Computed values

[SevenNet-0 (machine-learned potential)] Ga₄Au₂Sc₃ (space group C2/m): lowest optical-branch frequency at the BZ center (negative for an imaginary mode) = 29.17 cm⁻¹
[DFT-r2SCAN] Si (space group C2/m), +1.2% biaxial strain in the (010) plane: lowest optical-branch frequency at the BZ center (negative for an imaginary mode) = 102.0 cm⁻¹